Simulation summary

Within ωB97M-V//ωB97X-D3(BJ), the gas-phase DI channel e⁻ + IrOF4 → 2e⁻ + IrOF3⁺ + F (remark: not checked against measurements) is found to have a thermochemical threshold Eth(0 K) of 13.97 eV.

Within ωB97X-D3(BJ), gaseous AsHF2⁺ (doublet, cation of: difluoroarsine) is found to have a harmonic vibrational wavenumber (mode 1 of 6, in increasing order) of 270 1/cm, a harmonic vibrational wavenumber (mode 2 of 6, in increasing order) of 662 1/cm, a harmonic vibrational wavenumber (mode 3 of 6, in increasing order) of 688 1/cm, a harmonic vibrational wavenumber (mode 4 of 6, in increasing order) of 827 1/cm, a harmonic vibrational wavenumber (mode 5 of 6, in increasing order) of 840 1/cm and a harmonic vibrational wavenumber (mode 6 of 6, in increasing order) of 2054 1/cm.

cleavage of hydrogen from surface-bound CH2NH, with CH2N and H both staying adsorbed, on Mo5Si3(110) terminated by silicon was studied in harmonic transition-state theory on optB88-vdW//rev-vdW-DF2 (remark: the same calculation in rev-vdW-DF2 missed its lab check on barriers), where its log10 of the rate constant of the forward reaction in s⁻¹ at 200 °C equals -1.4, its log10 of the rate constant of the forward reaction in s⁻¹ at 300 °C equals 1.2, its log10 of the rate constant of the forward reaction in s⁻¹ at 400 °C equals 3.1, its log10 of the reverse rate constant in s⁻¹ at 300 °C, per site at unit coverages equals -0.8 and its log₁₀ of the surface reaction probability per collision from the gas phase at 300 °C equals 0.0.

Within LAK on r2SCAN geometries, an O atom (bonded to 3 In and 1 Zn at 2.03 to 2.26 Å) in InGaZnO4 (amorphous, low density, 5.24 g/cm³) (defect-free, quenched sample 5) (remark: such values missed their lab check; a learned potential made the glass) is found to have a ¹⁷O C_Q of -2.49 MHz.

Nitrogen in an interstitial position (N_i) in alpha-Al2O3 (charge +2, spin 1/2, about C1 symmetry, nucleus: O with 1 N at 1.37 Å and 3 Al at 1.97 to 2.15 Å, 1.37 Å from the atom with the most spin) was studied in PBEsol on HSE06 geometries (remark: a lower, rearranged state exists), where its isotropic part of the ¹⁷O hyperfine tensor equals -4.92 MHz, its ¹⁷O axial hyperfine parameter b with A∥ = a + 2b equals -15.0 MHz, its eQV_zz/h at the ¹⁷O nucleus equals -11.5 MHz and its N↑ − N↓ in the atom's Voronoi cell equals 0.079 electrons.

Within r2SCAN+rVV10, one Pd atom on suspended single-layer h-BN with a 21.8° tilt GB made of 5-7 rings, B-B bonded (where it lands from above, in a periodic sheet of 96 atoms) (remark: the cell has a second, opposite boundary) is found to have an energy of the highest occupied state referenced to the atom-side vacuum level of -4.59 eV and a LUMO energy relative to the vacuum level on the atom's side of -2.61 eV.

Within rev-vdW-DF2, HCOOH adsorbed on Ru(10-11) (remark: this method missed its lab check) is found to have an adsorption energy E_ads (negative = bound) of -1.08 eV and an E_form (ref. H2O(g), CH4(g), H2(g)) of 0.89 eV.

An O atom (bonded to C; O-C 1.17 Å; one of 3 alike) of intact adsorbed Mo(CO)6 on clean Ir(111) surface (coverage 0.98 per nm²) was studied in PBEsol ΔSCF on r2SCAN+rVV10 geometries (remark: not checked against measurements; at best metastable, as a reacted form is lower), where its O 1s XPS chemical shift (work function of the adsorbate-free surface added) from O bound to C in gas-phase molybdenum hexacarbonyl equals -2.94 eV.

Within ωB97M-V//ωB97X-D3(BJ), the gas-phase dissociative electron attachment e⁻ + SiBr(OMe)2 → Si(OMe)2 + Br⁻ (remark: not checked against measurements) is found to have a thermochemical threshold Eth(0 K) of -1.39 eV.

Within r2SCAN-D4//ωB97X-D3(BJ), the gas-phase EI fragmentation pathway WOF4 + e⁻ → WF4 + O⁺ + 2e⁻ (remark: not checked against measurements) is found to have a thermochemical threshold Eth(0 K) of 21.21 eV.

Within r2SCAN-D4//ωB97X-D3(BJ), gas-phase ligand exchange between ZrF4 and Si2H6 to form ZrHF3 and SiH3SiH2F (remark: not checked against measurements) is found to have an enthalpy of reaction at 298 K of 110.7 kJ/mol.

Within LC-ωPBE-D3(BJ)/SMD//B3LYP-D4, the aqueous cleavage of the Si-O bond of Si(OH)2-O in the ring Si(OH)2O(Si(OH)2O) (a cluster model of strained SiO2) by H3PO4 (3 further explicit waters, etchant at 1 mol/L, associative path) (remark: this method missed its lab check; in ωB97M-V/SMD it lies below a neighboring minimum, so is no barrier from that side; a structure keeps a stray imaginary mode) is found to have a Gibbs free energy of the first transition state (Si-O bond formation) relative to the separated reactants at 25 °C of 19.3 kJ/mol.

A C atom (in C2H3O2; bonded to 2 O and C) of reacted acetic acid (split into C2H3O2 (on Zr) and H (on O)) on bare monoclinic ZrO2(-111) (coverage 0.75 per nm²) was studied in r2SCAN on r2SCAN+rVV10 geometries (remark: other products may be lower), where its ground-state QTAIM charge of C equals 1.65 e.

Within r2SCAN, a Ga atom (neighbours O at 1.88, 1.90 and 1.92 Å; H at 1.71 Å; nearest metal Ga at 3.10 Å; 1.71 Å from the defect) at an O vacancy holding one H (charge 0; as H on metal; the missing O was bonded to 3 Ga; nearest metals Ga at 1.8 Å, Ga at 1.8 Å, Ga at 1.9 Å, Ga at 3.1 Å and Ga at 3.7 Å) in amorphous form of Ga2O3 (remark: not checked against measurements; a learned potential made the glass; this method's Ga and In couplings were 30 to 70% too small in two measured radicals; the isotropic part lacks core polarization; this form is never the stable one in HSE06) is found to have a ⁶⁹Ga isotropic hyperfine coupling constant of 246 MHz, a ⁶⁹Ga hyperfine tensor eigenvalue closest to zero of 225 MHz, a principal value of A(⁶⁹Ga) with the second-largest magnitude of 229 MHz and a principal ⁶⁹Ga HFCC (largest in magnitude) of 284 MHz.

Within scalar-relativistic LDA, a free pair of neutral arsenic and bromine atoms (lowest electronic state found, relative to the separate atoms) (remark: not checked against measurements) is found to have an interatomic potential at 0.6 Å of 1043.6 eV, an interatomic potential at 0.7 Å of 577.1 eV, an interatomic potential at 0.8 Å of 335.3 eV, an interatomic potential at 0.9 Å of 206.1 eV, an interatomic potential at 1 Å of 131.8 eV and an interatomic potential at 1.1 Å of 85.73 eV.

Within ωB97M-V//ωB97X-D3(BJ), the gas-phase dissociation MoO2Cl(OMe) → MoO2(OMe) + Cl (remark: not checked against measurements) is found to have a bond dissociation energy (BDE) at 0 K of 4.21 eV.

Bis(ethylcyclopentadienyl)ruthenium adsorbed on a full inhibitor layer of 3-hexyne (bound by hexyne + H* → C6H11*; 2.7 per nm²) on non-crystalline TiO2 with 4.1 surface OH groups per square nanometer (1.46 nm² cell, gas at 10 Pa) was studied in transition-state theory on rev-vdW-DF2//r2SCAN+rVV10 (remark: not checked against measurements; one patch of a glass that a learned potential made; with estimated vibrations), where its base-10 logarithm of the equilibrium fractional coverage of the intact adsorbate at 250 °C, without reactions equals -9.5.

Within LAK, O interstitial in a TiN(001)/amorphous Ta2O5/TiN(001) stack (1.9 Å from the electrode's outer plane at interface 1, 8.6×10¹³ per cm²) (remark: one site in one model; the defect moves or rebonds away from this site; another form of the defect shifts it differently; the oxide holds a little charge at the Fermi level; only its sign was checked against measurements) is found to have a change in electron barrier height, ΔΦB,n (positive = higher EWF) of 0.07 eV.

Within r2SCAN+rVV10, wurtzite AlN with Mg on 25% of the cation sites and Ta on 12.5% of the cation sites ((0001) film at -1% biaxial strain, one quasi-random Al30Mg12Ta6N48 cell) is found to have an effective coordination number of N of 3.8 and a mean bond length around N of 1.925 Å.

adsorbed CNH on Si–Ti-terminated C54-TiSi2(131) (lattice constants ordered a < b < c) was studied in RPBE//rev-vdW-DF2 (remark: the same calculation in rev-vdW-DF2 missed its lab check), where its E_form (ref. CH4(g), NH3(g), H2(g)) equals 2.02 eV.

Within optB88-vdW on rev-vdW-DF2 geometries, an ordered monolayer of the thiol C12H26S (R-SH → RS* + H*, R = dodecyl, H* on a surface anion) on bare wurtzite ZnO(10-10) (3.98 molecules per nm², 2 per cell) (remark: not checked against measurements) is found to have a ΔE_rxn per molecule (vs uncoated surface + gas, negative if favourable) of -3.21 eV.

Within B3LYP-D4/C-PCM, the intermediate in the aqueous oxidation of the Si-Si bond of SiH(SiH3)2-SiH3 (a cluster model of silicon) by H2O2 with HF (3 further explicit waters, etchant at 1 mol/L, its parts already together, multistep oxidation; at this point: with the bond whole) is found to have an interatomic distance r(Si-Si) for the bond to the departing group of 2.365 Å.

an isolated pair of neutral Ar and Zr atoms (lowest electronic state found, head-on collision, by centre-of-mass energy) was studied in scalar-relativistic Hartree-Fock (remark: not checked against measurements), where its r_min(E = 1000 eV) equals 0.551 Å and its r_min(E = 3000 eV) equals 0.3765 Å.

Within PBEsol, the band of the C-H stretch of CH3 bonded to N (the 2nd highest in wavenumber of 3 such; 3 modes per cell) at the reacting site after the step N-H* + SiMe2(NMe2)2 → N-SiMe(NMe2)2* + CH4 on (0001) surface of β-Si3N4 bearing 6.0 NH2 and 6.0 NH per square nanometer (1.5 nm² cell) (remark: not checked against measurements; the product may have lower forms) is found to have an integrated IR absorption intensity per cell, polarised along the surface normal of 17 km/mol.